First-principles data

## aqueous [Ga(C6H4O2)(H2O)4]⁺, octahedral, singlet, ligand bound by 2 phenolic O; ligand, in any protonation state: catecholate
B3LYP-D4/C-PCM with 12 explicit outer waters results
mean bond length from Ga to the ligand's phenolic O: 1.958 Å
average gallium–water bond length: 2.026 Å
number of solute–outer water hydrogen bonds with the solute as donor: 8
number of H-bonds accepted from outer-shell waters: 6